Calculated properties

Crystal; Space group; Method; Ratio of bulk modulus to shear modulus; vl [km/s]; Transverse wave speed cT [km/s]; Average acoustic velocity [km/s]; Debye temp. [K]; Minimum lattice thermal conductivity [W m-1 K-1]
Pt₂CuCa₇O₁₂; C2, #5; r2SCAN; 2.12; 5.85; 3.15; 3.51; 450; 1.3
Bi₇O₂₀P₄; P1̄, #2; r2SCAN; 1.80; 4.12; 2.33; 2.59; 322; 0.85